Calculated properties

compound & space group & case & method & result & observed \\
\hline
SnCd3SeTe3 & R3m & - & PET-OMAD-S (machine-learned potential) & compression modulus 53 GPa & - \\
HfS & I41md & -1% biaxial strain in the (001) plane & HISS & volume 17 Å³/atom & - \\
Li$_2$InBiCl$_6$ & R$\bar{3}$, rhombohedral & - & PBEsol & transverse wave speed c$_T$ in a polycrystalline solid 1.587 km/s; elastic-constant Debye temperature T$_D$ 173.8 K & - \\
Pt & - & biaxial ε$_∥$ = +0.75%, (111) plane & HSE06 & calculated bandgap 0.0 eV & unstrained Pt (Fm-3m): band gap 0 eV (a metal, no gap) \\